DFT results

formula; space group; system; method; remark; band gap (at r2SCAN's highest stress) [eV]
SiC; P63mc; wurtzite structure, in shear on (0001) along [1-100], other stresses relaxed; HSE06 on r2SCAN geometries; on a coarse k-mesh that may miss the band edges; 1.21